Formula	Case	Method	Remark	Shortest bond length Hf-O [Å]	Longest bond length Hf-O [Å]	Bond length Hf-F (to the adsorbate) [Å]
bare monoclinic HfO2(-111)	surface Hf atom (bonded to 7 O, and to F of the adsorbate; 1.5 Å below the adsorbate-free surface's top heavy atom) beside reacted F2 (split into 2 × F (on Hf)), coverage 0.76 per nm²	r2SCAN+rVV10	other products may be lower	1.98	2.32	2.67